Computed values

At the r2SCAN with half a core hole level, an O atom (neighbours Ga at 2.00 Å (which has 6 O), Zn at 2.02 Å (4 O), In at 2.19 Å (5 O), In at 2.35 Å (5 O)) in non-crystalline In–Ga–Zn oxide with [In]:[Ga]:[Zn] = 3:2:1 (defect-free, quenched sample 2, 1 eV broadening, energy scale calibrated to ZnO's measured peak) (remark: not checked against measurements; a learned potential made the glass) shows a σ_peak (O K-edge absorption, 1st of 2 peaks) of 0.64 Mb and an O K-edge XAS intensity at the top of peak 2 of 2 (as a cross section) of 1.25 Mb. According to r2SCAN ΔSCF, the metal atom (of those within 4 Å) whose 1s level changes most at interstitial H (charge +1) in In-Zn-O in the amorphous phase (In:Zn at. ratio 1:5) (remark: not checked against measurements; a learned potential made the glass; some sites include a lasting rearrangement of the glass) has a 1-standard-deviation spread of the Zn 2p XPS chemical shift over the 25 sites at which that atom is zinc of 0.30 eV.